[TPSS] TaCoAl₄ (R3̄m): electronic density of states near the Fermi level (within about 0.2 eV) = 0.643 states/eV per atom
[r2SCAN] ZrSnSe₄ (P2/m), -3% biaxial strain in the (100) plane (remark: doubtful: the k-mesh, or the interpolation on it, may be too coarse): electronic density of states near the Fermi level (within about 0.2 eV) = 0.172 states/eV per atom
[PBEsol] WMnO₄ (Cmmm), on the lattice of CrMnO4: electronic density of states near the Fermi level (within about 0.2 eV) = 0.506 states/eV per atom, near-E_F spin polarization = -55.53 %, maximum site-projected spin moment = 2.086 Bohr magnetons; vs measured: unstrained WMnO4 (P2/c): ordered moment = 4.42 μB (for Mn)
[LDA] VHfTaTe₆ (P3m1): electronic density of states near the Fermi level (within about 0.2 eV) = 0.620 states/eV per atom, near-E_F spin polarization = 11.81 %, maximum site-projected spin moment = 0.897 Bohr magnetons
[vdW-DF-cx] Si2CGe (Pmn21), +2.4% shear strain between [001] and [010]: electronic density of states near the Fermi level (within about 0.2 eV) = 0.128 states/eV per atom
[r²SCAN+rVV10] Ti₂SiGe (C2/m): electronic density of states near the Fermi level (within about 0.2 eV) = 0.489 states/eV per atom, average v_F = 3.653 10⁵ m/s
[PBEsol] HfZr3Si4 (Pm), +2.4% shear strain between [100] and [010]: electronic density of states near the Fermi level (within about 0.2 eV) = 0.258 states/eV per atom, ΔE vs. the undeformed cell = 2.657 meV per atom, shear component of the stress tensor = 2.057 GPa
[rev-vdW-DF2] Ge2S3Se (P3m1): electronic density of states near the Fermi level (within about 0.2 eV) = 0.168 states/eV per atom